DFT results

compound  system  functional  remark  energy barrier relative to the adsorbed reactants [eV]  relative energy of the TS (separated reactants = 0) [eV]  activation barrier for the reverse reaction, starting from the adsorbed products [eV]
hydroxylated α-cristobalite SiO$_2$(101) (single silanols, 4.9 OH/nm²)  reaction O-H* + AlBr3 → O-AlBr2* + HBr (first ligand exchange), simulation cell of area 1.63 nm²  HSE06-D3(BJ)//r²SCAN+rVV10  r2SCAN+rVV10 missed its lab check on barriers; a lower path may exist  0.64  -1.15  0.52